Crystal & Case & Functional & Remark & Reaction energy for separately adsorbed reactants and products [eV] \\
\hline
the reaction Ir(MeCp)(cod)* + O* → Ir(cod)* + cyclo[C(CH3)CH(O)CHCHCH]* on Ir(100) & cod: 1,5-cyclooctadiene & RPBE//rev-vdW-DF2 & this method puts whole depositions too far uphill & -2.52 \\